DFT results

[LDA] ordered Cd0.25Mg0.5Zn0.25Te (Pmm2, #25): energy of formation = -0.54 eV/atom
[r2SCAN+D3(BJ)] monosilane (SiH4) (I-43m, #217): energy of formation = 0.00 eV/atom
[r2SCAN] Co1 Se2 Zr6 (P-62m, #189): energy of formation = -0.78 eV/atom
[PET-OMAD-S (machine-learned potential)] ordered In0.5Al2.5As2Bi (P3m1, #156): energy of formation = -0.17 eV/atom
[MACE-MPA-0 (machine-learned potential)] Au6 Cd1 Mn1 (C2/m, #12): energy of formation = -0.11 eV/atom
[OFR2] P5 Ti1 Y4 (I4/m, #87): energy of formation = -1.59 eV/atom
[LDA] ordered Zr1.5Ti1.5Pb (P-6m2, #187) (remark: doubtful: it includes the strain energy of another functional's geometry): energy of formation = -0.12 eV/atom
[PET-OMat-S (machine-learned potential)] Co2 Fe1 Ni2 Pt1 (Cm, #8): energy of formation = -0.09 eV/atom
[RPA@r2SCAN] C3 Si2 Ti1 (Cmc21, #36): energy of formation = -0.20 eV/atom
[SevenNet-l3i5 (machine-learned potential)] Au2 Ga1 La1 O4 (C2/m, #12): energy of formation = -1.56 eV/atom
[r2SCAN] Ag2 Cl6 K1 P1 (R3, #146) (remark: doubtful: it relaxed to a cell whose proportions differ from the given one's by over 8%): energy of formation = -0.92 eV/atom
[MS1] Nb3WTi2C6 (P-3m1) (remark: doubtful: it includes the strain energy of another functional's geometry): energy of formation = -0.52 eV/atom
[HSE06] Au1 Pd1 Ti8 Zn2 (I4/mmm, #139) (remark: doubtful: it includes the strain energy of another functional's geometry): energy of formation = -0.31 eV/atom
[HSE06] Cu4 Ti1 Y1 Zr6 (I4mm, #107): energy of formation = -0.07 eV/atom
[mBEEF] Mn1 Ru3 Ta2 (P4/mmm, #123) (remark: doubtful: it includes the strain energy of another functional's geometry): energy of formation = -0.41 eV/atom
[r2SCAN+D3(BJ)] Hg1 Na2 S1 Se3 Si1 (Cm, #8) (remark: doubtful: it includes the strain energy of another functional's geometry): energy of formation = -0.83 eV/atom